Simulation summary

r2SCAN predicts that an O atom (bonded to 4 In; 2.67 Å from the defect) at an O vacancy with one H 2.5 Å away (charge -1; as H on metal; the missing O was bonded to 4 In; the metals nearest to the vacant site are In at 1.6 Å, In at 1.9 Å, In at 2.4 Å, In at 2.6 Å and Zn at 3.6 Å) in a-In-Zn-O (cation ratio In:Zn = 2:1) (remark: not checked against measurements; a learned potential made the glass; it may ionize in a larger cell; metals trap two of the electrons, and in HSE06 such forms are almost never as stable as charge +1; without the cell's charged background, about 0.2 eV higher per unit of positive charge; with the core hole its sign may differ) has an initial-state O 1s binding-energy shift (relative to its element's mean in the defect-free film) of -0.24 eV and an initial-state O 1s binding-energy shift (relative to the same atom without the defect) of 0.15 eV. r2SCAN predicts that the 54 Zn atoms in amorphous In-Zn oxide (In:Zn = 1:3) (defect-free, quenched sample 5) (remark: not checked against measurements; a learned potential made the glass) has a mean initial-state Zn 1s binding-energy shift (of the 49 bonded to 4 O, relative to the mean of all) of 0.02 eV and a mean initial-state Zn 1s binding-energy shift (of the 4 bonded to 5 O, relative to the mean of all) of -0.15 eV. DD-RSH-CAM predicts that an interstitial Ar atom (Ar_i) in alpha-aluminum fluoride (remark: this charge state isn't settled) has a distance from the Ar atom to its nearest neighbour, F (charge +2) of 2.18 Å, a distance from the Ar atom to its nearest neighbour, F (charge +1) of 2.00 Å and a distance from the Ar atom to its nearest neighbour, F (charge 0) of 2.45 Å. r2SCAN gives P on N's site next to interstitial F in wurtzite GaN (P63mc) (charge +3, C1 symmetry, local vibrational mode: the 5th highest of 5, in a phonon gap) (remark: the structure may be metastable in r2SCAN) an angle of the motion from the c axis (for the defect's P) of 77 degrees. PBEsol gives a single layer of SnS-type GeSe (at +2% strain along the armchair axis with the other axis held, in a form that is relaxed from a start with the two planes slid opposite ways, and the metals close together between the chalcogens, on the polar form's lattice) (remark: not checked against measurements; the gap closes, so it's sensitive to the k-mesh) an energy relative to the polar form of 74.55 meV per 4-atom cell. r2SCAN+rVV10//rev-vdW-DF2 gives adsorbed CH on NiAl(110) (mixed Al/Ni termination, Al(CH3) precoverage 5.3 nm⁻²) (0.94 nm² cell) (remark: the same calculation in rev-vdW-DF2 missed its lab check on clean surfaces) a formation energy (against CH4(g) and H2(g)) of 1.57 eV and a change in adsorption energy from the clean surface (positive if weaker) of 0.09 eV. DD-RSH-CAM predicts that a Sn-for-Zr substitution (Sn_Zr) in baddeleyite (zirconia) has a distance from the Sn atom to its nearest neighbour, O (charge 0) of 2.03 Å, a displacement of the Sn atom from the lattice site (charge 0) of 0.06 Å, a distance from the Sn atom to its nearest neighbour, O (charge -2) of 2.14 Å and a displacement of the Sn atom from the lattice site (charge -2) of 0.16 Å. HSE06 on r2SCAN geometries gives an H atom (neighbours Zn at 1.57 Å (which has 3 O), Zn at 1.74 Å (3 O); nearest O at 2.23 and 2.72 Å) at an O vacancy with one H 3.2 Å away (charge -1; as H on metal; the missing O was bonded to 1 In, 1 Ga and 2 Zn; the metals nearest to the vacant site are Ga at 1.5 Å, In at 1.9 Å, Zn at 2.2 Å, In at 3.0 Å and In at 3.6 Å) in amorphous indium gallium zinc oxide with an atomic ratio of In:Ga:Zn = 2:1:2 (remark: such values missed their lab check, which had only other elements; a learned potential made the glass; metals trap two of the electrons, and in HSE06 such forms are almost never as stable as charge +1) a quadrupole coupling C_Q of ²H of 0.067 MHz and a field-gradient asymmetry η of 0.60. r2SCAN gives an In atom (bonded to 5 O and 1 H; to 5 O without the defect; 2.29 Å from the defect) at interstitial H (charge -1; as H on metal; nearest metals Zn at 1.6 Å, In at 1.9 Å, In at 2.3 Å, Zn at 3.0 Å and Zn at 3.5 Å) in amorphous indium gallium zinc oxide with an atomic ratio of In:Ga:Zn = 3:1:1 (remark: not checked against measurements; a learned potential made the glass; usually not the lowest form at this charge; without the cell's charged background, about 0.2 eV higher per unit of positive charge; with the core hole its sign may differ) an initial-state In 1s binding-energy shift (relative to its element's mean in the defect-free film) of 0.05 eV and an initial-state In 1s binding-energy shift (relative to the same atom without the defect) of 0.14 eV. r2SCAN+rVV10 predicts that the reaction Si-Si + CH3OH → Si-OCH3 + H-Si of one molecule with one Si-Si bond in a-Si:H with 10 at.% H (H12Si108 model) (at one 2.43 Å bond picked for a low product, with the attacked Si bonded to 4 Si, and the leaving Si to 4 Si at angles of 62°, 91° and 119° to the bond, with the molecule beside it, before it reacts) (remark: a learned potential made the glass) has a distance from the attacked Si to the leaving Si of 2.35 Å, a distance from the attacked Si to the molecule's O of 4.23 Å, a distance from the molecule's O to the transferred H of 0.99 Å and a distance from the leaving Si to the transferred H of 4.83 Å. r2SCAN gives a Ga atom (bonded to 4 O; 3.94 Å from the defect) at interstitial H (charge +1; as a hydroxyl; nearest metals Ga at 2.5 Å, Ga at 2.6 Å, In at 2.8 Å, Ga at 2.8 Å and Ga at 2.8 Å) in a-In-Ga-O (cation ratio In:Ga = 1:5) (remark: such values missed their lab check; a learned potential made the glass; includes a lasting rearrangement of the glass) a quadrupole coupling C_Q of ⁷¹Ga of -19.3 MHz and a field-gradient asymmetry η of 0.35. PBEsol gives Ni-site Cu at the NiSi2(111)–TiN(111) coincidence interface with Si and N terminations, respectively (one solute atom per 0.88 nm², matched at 7:12 surface cells, rotated by 10.9°, TiN strained by -2.8% and -2.8%) (remark: the same calculation in r2SCAN missed its lab check; an idealized interface, with no sites tried inside the TiN; the conductor would break within itself first; the fracture surfaces are metastable) a Rice-Wang change in the work of separation per solute atom (negative if embrittling) (solute on the NiSi2 fracture surface) of -0.46 eV. r2SCAN gives an Y–Ti defect pair (Y_Hf–Ti_Hf) in m-hafnium oxide (charge -1, atom: Ti with 7 O at 1.82 to 2.47 Å, part of the defect) a Bader charge of Ti (ground state) of 2.31 e. harmonic transition-state theory on RPBE//rev-vdW-DF2 predicts that the dissociation of Mo(NH2)(PF3)* into Mo(PF3)* and NH2* on Mo/N-terminated β-Mo2N(001) (remark: only an estimate, as no saddle converged) has a log10 of the forward rate constant in s⁻¹ (200 °C) of 5.4, a log10 of the forward rate constant in s⁻¹ (300 °C) of 6.8 and a log10 of the forward rate constant in s⁻¹ (400 °C) of 7.8. PBEsol predicts that zinc blende AlN with Nd on 4.17% of the cation sites (stress-free, one quasi-random Al46Nd2N48 cell) (remark: not checked against measurements) has a lattice constant a of 4.420 Å. r2SCAN gives Zr on La's site next to a vacancy of O in hexagonal La2O3 (P-3m1) (charge +3, on the O site with 4 La at 2.37 to 2.45 Å) (remark: such values missed their lab check, which had only other elements) an initial-state La 3d binding-energy shift from the perfect crystal (one atom 3.1 Å from the defect's centre) of 0.27 eV, an initial-state La 3d binding-energy shift from the perfect crystal (mean over 2 atoms 3.2 Å from the defect's centre) of 0.23 eV, an initial-state La 3d binding-energy shift from the perfect crystal (mean over 2 atoms 4.0 Å from the defect's centre) of 0.48 eV and an initial-state La 3d binding-energy shift from the perfect crystal (mean over 3 atoms 4.7 Å from the defect's centre) of 0.08 eV. transition-state theory on r2SCAN+rVV10 gives one adsorbed Zn atom on an Al(100) substrate (remark: this method missed its lab check on barriers; the prefactor is assumed, and may be tenfold off) a rate per path of exchange with a surface atom (25 °C) of 660000 s⁻¹, a rate per path of exchange with a surface atom (100 °C) of 1.7e+07 s⁻¹, a rate per path of exchange with a surface atom (250 °C) of 6.8e+08 s⁻¹ and a rate per path of exchange with a surface atom (400 °C) of 5.3e+09 s⁻¹. r2SCAN gives an N atom (bonded to 6 Ti at 2.10 to 2.15 Å; 3.0 Å from the defect's centre; 2.2 Å into the electrode from the electrode's other outer plane) at an N vacancy (4.3 Å into the electrode from the electrode's outer plane) in a stack of TiN(001)/a-Al2O3/TiN(001) stack with 5.2 extra O atoms per nm² (remark: one small model of the interface; the stack has a lower, rebuilt form) a Bader charge of N (ground state) of -1.85 e. r2SCAN predicts that V_O–N complex near the a-Al2O3/a-InGa3Zn2O8 interface (0.4 Å into the amorphous Al2O3 from interface 2) (remark: one site in one model; shallow levels aren't counted; the defect moves or rebonds away from this site; includes a wider rearrangement of the stack; a more oxidized form may be more stable) has a stable charge with the Fermi level at the VBM of amorphous InGa3Zn2O8 of 5 e. B3LYP-D4/C-PCM with 12 explicit outer waters predicts that [Ti(SO4)(H2O)5]+ in water (octahedral, doublet, ligand bound by 1 sulfuryl O; ligand, in any protonation state: sulfate) has a mean bond length from Ti to the ligand's sulfuryl O of 1.962 Å, a mean bond length from Ti to water of 2.090 Å, a number of hydrogen bonds donated to the outer waters of 8 and a number of hydrogen bonds accepted from the outer waters of 4. PBEsol ΔSCF on HSE06 geometries predicts that an added N atom (bonded to 2 H at 1.00 to 1.01 Å and 1 Si at 1.71 Å; 0.2 Å into the amorphous SiO2 from the interface) at a Si dangling bond (backed by three Si, a centre of the Pb family) with added NH2 (charge 0; 0.1 Å into the amorphous SiO2 from the interface) in a stack of SiO2/Si(001) (model 3) (remark: atoms' shifts narrowly missed their lab check; one small model of the interface) has a core-level N 1s binding energy (from the valence band maximum of Si, calibrated to one measured line) of 397.71 eV. LAK with a full core hole on r2SCAN geometries gives a hydroxyl's O at interstitial H (charge +1) in a-Ga-Zn-O (cation ratio Ga:Zn = 1:1) (remark: such values missed their lab check; a learned potential made the glass; some sites include a lasting rearrangement of the glass) a shift of the centroid of the O K-edge absorption (relative to the same atom without the defect, mean over 32 sites) of 0.91 eV, a shift of the centroid of the O K-edge absorption (relative to the same atom without the defect, lowest of 32 sites) of 0.52 eV, a shift of the centroid of the O K-edge absorption (relative to the same atom without the defect, highest of 32 sites) of 1.48 eV, a scatter (1σ) of the shift of the centroid of the O K-edge absorption (over 32 sites) of 0.23 eV, a shift of the centroid of the O K-edge absorption (relative to the same atom without the defect, mean over the 6 sites where it's bonded to 2 Ga) of 1.07 eV and a shift of the centroid of the O K-edge absorption (relative to the same atom without the defect, mean over the 12 sites where it's bonded to 1 Ga and 1 Zn) of 0.87 eV. ωB97X-D3(BJ) gives the activated complex in the gas-phase protolytic reaction between Si(OCH3)(OH)3 and H2O that yields Si(OH)4 and CH3OH (singlet path) a H-O distance (forming bond) of 1.13 Å and a H-O Mayer bond order (forming bond) of 0.57. PBEsol on rescaled r2SCAN geometries predicts that the substitutional-interstitial Ti-C pair (Ti on the Rh site) in rhodium (No. 225) (108-site supercell, 4.27 Å apart, sharing 1 host neighbour, C beside 6 Rh) (remark: not checked against measurements) has a binding energy (positive if they attract) of 0.057 eV.